Simulation summary

At the LAK level, B2 TiFe (r²SCAN geometry) shows a ballistic conductance per unit area across the (001) plane of 0.302 ×10¹⁵ S/m², a ballistic conductance per unit area across the (110) plane of 0.299 ×10¹⁵ S/m² and a ballistic conductance per unit area across the (111) plane of 0.301 ×10¹⁵ S/m².

According to ωB97M-V//r2SCAN+rVV10, the reaction Ge2H6(g) + Cl* → GeH3* + GeH3Cl(g) (exchange with a surface group; the two bonds swap partners) at a surface Si atom on Si(001)-2x1:Cl (surface cell area 2.36 nm²) (remark: not checked against measurements; other bonds change too; the product isn't quite the equation's) has a reverse activation energy from the adsorbed products of 0.74 eV.

At the scalar-relativistic MP2 level, an isolated Ru⁰–Pd⁰ atom pair (lowest-energy state found, zero impact parameter, as a function of c.m. collision energy) (remark: not checked against measurements) shows a minimum internuclear distance at a collision energy of 30 eV of 1.379 Å, a minimum internuclear distance at a collision energy of 100 eV of 1.136 Å, a minimum internuclear distance at a collision energy of 300 eV of 0.916 Å, a minimum internuclear distance at a collision energy of 1000 eV of 0.693 Å and a minimum internuclear distance at a collision energy of 3000 eV of 0.4947 Å.

According to scalar-relativistic Hartree-Fock, an isolated H⁰–W⁰ atom pair (lowest electronic state found, relative to the separated-atom limit) (remark: not checked against measurements) has a V(r = 0.3 Å) of 498.0 eV, a V(r = 0.35 Å) of 342.5 eV and a V(r = 0.4 Å) of 244.1 eV.

According to transition-state theory on rev-vdW-DF2//r2SCAN+rVV10, MoOCl4 adsorbed on Cu2O(100) with a bridging OH density of 5.6 nm⁻², as a model of the native oxide on Cu (1.43 nm² surface unit cell) (remark: not checked against measurements; an electron probably moves on adsorption) has an Arrhenius parameter Ea of molecular desorption at 250 °C of 1.97 eV, a base-10 logarithm of the rate constant for desorption of the intact molecule in s⁻¹ at 150 °C of -6.4, a base-10 logarithm of the rate constant for desorption of the intact molecule in s⁻¹ at 250 °C of -1.9, a base-10 logarithm of the rate constant for desorption of the intact molecule in s⁻¹ at 350 °C of 1.1 and a base-10 logarithm of the rate constant for desorption of the intact molecule in s⁻¹ at 450 °C of 3.3.

According to GGA-PBEsol, Sc at the Σ5 (210)[001] symmetric tilt grain boundary in fcc Ir (1.21 solute atoms per nm²) (remark: the same calculation in r2SCAN missed its lab check) has an E_seg at the most stable site (reference: most stable site in bulk Ir, negative = bound) of -0.81 eV.

According to LDA, polar orthorhombic (Pca21) HfO2 with Ce on 6.25% of the cation sites ((111) film at -1% biaxial strain, one quasi-random Hf30Ce2O64 cell, uniform polarization reversal with the polar and spacer layers swapping roles) (remark: not checked against measurements) has an energy offset of the reversed-polarization state from the starting state, without dopant migration of 0.0 meV per formula unit and a Ps along c (ΔP/2) of 55.4 μC/cm².

At the dielectric-dependent r2SCAN hybrid on r2SCAN geometries level, the a+c mixed-character threading dislocation in ZnO [P6_3mc] (Burgers vector 1/3⟨11-23⟩, line along [0001], glide plane (1-100), core structure: 5/7 ring, dipole array with cores 18 Å apart) (remark: the same calculation in HSE06 missed its lab check) shows a HOMO position above bulk Ev, bulk bandgap 3.36 eV of 0.18 eV and an energy of the lowest empty state with respect to the top of the bulk valence band, at a bulk energy gap of 3.36 eV of 3.22 eV.

At the r²SCAN level, a Zn atom (with a share of the trapped electrons; neighbours O at 1.95, 2.05 and 2.16 Å; nearest metal Ga at 2.39 Å; 3.61 Å from the defect) at an O vacancy holding one H (charge -1; as H on metal; the missing O was bonded to 1 Ga and 2 Zn; nearest metals Zn at 1.6 Å, Zn at 1.9 Å, Ga at 2.0 Å, Zn at 2.9 Å and Ga at 3.3 Å) in amorphous oxide with a metal composition of In:Ga:Zn = 1:1:2 (remark: such values missed their lab check; a learned potential made the glass; it may ionize in a larger cell; metals trap two of the electrons, and in HSE06 such forms are almost never as stable as charge +1) shows a ⁶⁷Zn quadrupolar coupling constant C_Q of 24.6 MHz and a η (EFG) of 0.80.

At the HSE06 level, β-Si3N4 [P6_3/m] (N(6h) site) shows an on-site force constant of N along the softest direction of 9.1 eV/Å², a middle eigenvalue of the on-site force-constant matrix of N of 35.9 eV/Å² and an on-site force constant of N along the stiffest direction of 42.2 eV/Å².

According to HSE06-D3(BJ)//r2SCAN+rVV10, the reaction O-H* + Hf(NMe2)4 → O-Hf(NMe2)3* + HNMe2 (Hf(NMe2)4 = tetrakis(dimethylamido)hafnium) at a full inhibitor layer of CF3COOH (bound by CF3COOH + OH* → C2O2F3* + H2O; 3.4 per nm²) on amorphous SiO2 surface bearing 4.1 OH groups per nm² (1.45 nm² surface unit cell) (remark: not checked against measurements; one patch of a glass that a learned potential made; the slab has a lower form) has a ΔE_rxn (separated reactants → adsorbed products) of -0.27 eV and a reaction energy to the fully separated products, referenced to the separated reactants of -0.13 eV.

According to scalar-relativistic ωB97M-V, an isolated pair of neutral Sb and La atoms (lowest electronic state found, head-on collision, by centre-of-mass energy) (remark: not checked against measurements) has a minimum internuclear distance at a collision energy of 1 eV of 2.176 Å, a minimum internuclear distance at a collision energy of 3 eV of 2.087 Å, a minimum internuclear distance at a collision energy of 10 eV of 1.896 Å, a minimum internuclear distance at a collision energy of 30 eV of 1.636 Å, a minimum internuclear distance at a collision energy of 100 eV of 1.306 Å and a minimum internuclear distance at a collision energy of 300 eV of 1.016 Å.

At the r²SCAN level, an O atom (bonded to 2 Ga and 1 Zn at 1.81 to 1.96 Å) in a-InGaZnO4 (low density, 5.24 g/cc) (undefected host, quenched structure no. 6) (remark: such values missed their lab check; a learned potential made the glass) shows a ¹⁷O C_Q of 5.49 MHz and a η (EFG) of 0.34.

According to ωB97X-D3(BJ), the transition state of the gas-phase insertion Pt(CH3)2(cod) + SiF2 → Pt(SiF2CH3)(CH3)(cod) (singlet path; cod: 1,5-cyclooctadiene) has a Pt-C distance (breaking bond) of 2.29 Å, a Pt-C Mayer bond order (breaking bond) of 0.61, a d(Pt–Si) of the forming bond of 2.26 Å, a Mayer bond order between the bond-forming Pt and Si atoms of 0.96, a d(Si–C) of the forming bond of 2.42 Å and a Mayer bond order between the bond-forming Si and C atoms of 0.43.

According to ωB97X-D3(BJ), the gas-phase reaction Hf(CH3)2Cp2 + cyclo[NHSiH2NHSiH2] → Hf(cyclo[NSiH2NHSiH2])(CH3)Cp2 + CH4 (second reactant: a molecular model of a silazane ring of two Si; surface modeled: silicon nitride) (remark: a structure keeps a stray imaginary mode) has a length of the reacting H–N bond in the second reactant of 1.00 Å and a Mayer bond order (MBO) of the reactive H–N bond in the second reactant of 0.96.

At the LDA level, polar orthorhombic (Pca21) HfO2 with Y on 6.25% of the cation sites and Nb on 6.25% of the cation sites ((001) film at +2% biaxial strain, one quasi-random Hf28Y2Nb2O64 cell) (remark: not checked against measurements) shows a computed band gap Eg (counting any defect levels) of 3.14 eV.